First-principles data

Calculations on Y2Co2In3 in C2/m with r²SCAN yield a modulus of elasticity in shear of 37.9 GPa, a Young's modulus of elasticity of 97.2 GPa, a Poisson ratio of 0.28, a ρ_calc of 7.18 g/cm3, a bulk modulus of 73.2 GPa and a Ranganathan–Ostoja-Starzewski anisotropy index of 0.42.
With r²SCAN+U, we obtain for Mo₅Fe₄NaO₂₀ in P1̄ a Néel temperature of 12 K, a mean-field estimate of the ordering temperature of 31 K, an asymptotic Curie temperature of 13 K, a magnon bandwidth of 6.9 meV, a spin-wave velocity along the fastest direction of 0.63 km s⁻¹ and a lowest magnon velocity of 0.17 km s⁻¹.